First-principles data

HSE06 (relaxed in HSE06) predicts that one F atom replacing one O atom in amorphous In-Ga-Zn oxide (In:Ga:Zn atomic ratio 1:2:1) (O site originally coordinated by two Ga at 1.84 and 1.87 Å and one Zn at 2.33 Å) (remark: a learned potential made the glass; not checked against measurements; one site in one model; includes a lasting rearrangement of the glass) has a transition level below conduction band (+1/-1) of -0.67 eV.
r²SCAN predicts that O interstitial in amorphous In2O3 (where, in charge state 0, a peroxide bond joins an O with 2.15 and 2.40 Å bonds to In and an O with 2.20, 2.23 and 2.26 Å bonds to In) (remark: a learned potential made the glass; not checked against measurements, and a related check on crystals missed; a single hole may be bound too weakly; one site in one model) has a transition level below conduction band (0/-1) of 0.14 eV, a transition level below conduction band (-1/-2) of 0.69 eV, a transition level above valence band (0/-1) of 0.81 eV and a transition level above valence band (-1/-2) of 0.26 eV.
HISS gives O-site N in amorphous In-Ga mixed oxide ([In]:[Ga] = 2:1) (O site, d(O–In) = 2.08, 2.14, 2.15, 2.40 Å in the pristine structure) (remark: a learned potential made the glass; not checked against measurements, and a related check on crystals missed; one site in one model) a transition level below conduction band (+1/-1) of 1.41 eV and a transition level above valence band (+1/-1) of 2.09 eV.
r²SCAN gives interstitial oxygen in amorphous indium gallium zinc oxide (In:Ga:Zn = 2:1:3) (at a site where it rests at charge 0 as a peroxide ion, with O bonded to Zn at 1.95 Å, Zn at 1.97 Å, Zn at 2.43 Å, and O bonded to Zn at 1.95 Å, In at 2.22 Å) (remark: a learned potential made the glass; not checked against measurements, and a related check on crystals missed; the RPA puts such levels lower in energy; one site in one model) a transition level below conduction band (0/-2) of 0.69 eV.
HISS predicts that interstitial oxygen in amorphous indium gallium zinc oxide (In:Ga:Zn = 2:1:2) (at a site where it rests at charge 0 as a peroxide ion, with O bonded to Ga at 1.88 Å, Zn at 2.01 Å, and O bonded to In at 2.12 Å, Zn at 2.16 Å, In at 2.50 Å) (remark: a learned potential made the glass; not checked against measurements, and a related check on crystals missed; a single hole may be bound too weakly; one site in one model) has a transition level below conduction band (0/-1) of 0.63 eV, a transition level below conduction band (-1/-2) of 1.70 eV, a transition level above valence band (0/-1) of 2.67 eV and a transition level above valence band (-1/-2) of 1.60 eV.
HSE06 predicts that a-In-Zn-O (In:Zn = 1:3) containing an H_i defect (mean across sites) (remark: a learned potential made the glass; not checked against measurements; the RPA puts such levels lower in energy; some of its traps are shallow in r2SCAN, and may ionise in a larger cell) has a transition level below conduction band (+1/-1) of -0.99 eV, a transition level below conduction band (+1/-1, after any downhill hop at each charge) of -0.97 eV and a transition level below conduction band (+1/-1, counting only the hydride at -1) of -1.10 eV.
r²SCAN predicts that interstitial O in amorphous In-Ga-Zn oxide (In:Ga:Zn = 1:3:2) (at a site where it rests at charge 0 as a peroxide ion, with O bonded to Ga at 1.96 Å, Zn at 2.13 Å, and O bonded to Ga at 1.94 Å, Ga at 2.19 Å) (remark: a learned potential made the glass; not checked against measurements, and a related check on crystals missed; a single hole may be bound too weakly; one site in one model) has a transition level below conduction band (0/-1) of 0.79 eV, a transition level below conduction band (-1/-2) of 1.00 eV, a transition level above valence band (0/-1) of 0.80 eV and a transition level above valence band (-1/-2) of 0.59 eV.
r²SCAN gives O_i in a-InGaZnO4 (quench rate 3 K/ps) (at a site where it rests at charge 0 as a peroxide ion, with O bonded to Ga at 2.04 Å, Zn at 2.13 Å, In at 2.27 Å, and O bonded to In at 2.16 Å, In at 2.20 Å) (remark: a learned potential made the glass; not checked against measurements, and a related check on crystals missed; a single hole may be bound too weakly; one site in one model; includes a lasting rearrangement of the glass) a transition level below conduction band (0/-1) of 0.41 eV and a transition level above valence band (0/-1) of 0.94 eV.